## theta-Ni2Si (space group P63/mmc)
PBE results
lattice constant a: 3.917 Å
lattice constant c: 4.987 Å
density: 7.291 g/cm³
mean distance to the nearest neighbour: 2.339 Å
experiment: a = 3.797, c = 4.898 Å (NiAs type, high-temperature phase, above 1214 C), density 7.88 g/cm³ (θ, hexagonal, X-ray)